Simulation summary

According to rev-vdW-DF2, 1T-TaS2 [P-3m1] (+2% uniaxial strain along [11-20]) has an electronic DOS in a window of about ±0.2 eV centered on the Fermi energy of 0.525 states/eV per atom, a mean Fermi speed of 5.106 10⁵ m/s, a strain energy E_s of 3.569 meV/atom and a uniaxial tensile stress (negative in compression) of 2.953 GPa.

According to r²SCAN+D3(BJ), HfSe3 [P21/m] ((001)-plane biaxial strain: -3%) has an electronic DOS in a window of about ±0.2 eV centered on the Fermi energy of 0.086 states/eV per atom, a strain energy E_s of 19.76 meV/atom and a mean in-plane stress σ_∥ (positive = tensile) of -4.663 GPa.

At the DFT-r2SCAN level, FePdNi4 [C2/m] shows an electronic DOS in a window of about ±0.2 eV centered on the Fermi energy of 0.726 states/eV per atom, a spin polarization near the Fermi level of -62.65 % and a maximum site-projected spin moment of 3.145 Bohr magnetons.

At the DFT-PBEsol level, Co2FeNiS6 [R3] ([0001] axis strained uniaxially by -0.75%) shows an electronic DOS in a window of about ±0.2 eV centered on the Fermi energy of 0.459 states/eV per atom, a strain energy E_s of 0.328 meV/atom and a uniaxial tensile stress (negative in compression) of -0.871 GPa.

According to SG4, tetragonal TaRu ([001] axis strained uniaxially by -1.5%) has an electronic DOS in a window of about ±0.2 eV centered on the Fermi energy of 0.985 states/eV per atom, a mean Fermi speed of 4.794 10⁵ m/s, a strain energy E_s of 2.208 meV/atom and a uniaxial tensile stress (negative in compression) of -3.146 GPa.

At the AM05 level, BaSrMg2Si2 [P4mm] ([100] axis strained uniaxially by -3.6%) shows an electronic DOS in a window of about ±0.2 eV centered on the Fermi energy of 0.110 states/eV per atom.

At the DFT-r2SCAN level, V5InC2 [Immm] shows an electronic DOS in a window of about ±0.2 eV centered on the Fermi energy of 0.544 states/eV per atom.

At the DFT-PBEsol level, CoCu [R-3m] (under an applied pressure of 10 GPa) shows an electronic DOS in a window of about ±0.2 eV centered on the Fermi energy of 0.979 states/eV per atom, a mean Fermi speed of 3.426 10⁵ m/s, a spin polarization near the Fermi level of -63.60 %, a maximum site-projected spin moment of 1.488 Bohr magnetons and an enthalpy difference with respect to the P-3m1 structure of 91.78 meV/atom.

According to DFT-r2SCAN, Nb5CN4 [R-3m] (under an applied pressure of 10 GPa) has an electronic DOS in a window of about ±0.2 eV centered on the Fermi energy of 0.392 states/eV per atom.

At the SCAN level, FePt6Ag [P4/mmm] (remark: doubtful) shows an electronic DOS in a window of about ±0.2 eV centered on the Fermi energy of 0.709 states/eV per atom.

According to DFT-PBEsol, BaLaMnRuO6 [I-4] (remark: doubtful: a missing or small moment may come from starting with too little spin, or none) has an electronic DOS in a window of about ±0.2 eV centered on the Fermi energy of 0.712 states/eV per atom, a spin polarization near the Fermi level of 16.82 % and a maximum site-projected spin moment of 2.723 Bohr magnetons.

According to rVV10, IrSnTe4 [P2/m] has an electronic DOS in a window of about ±0.2 eV centered on the Fermi energy of 0.410 states/eV per atom.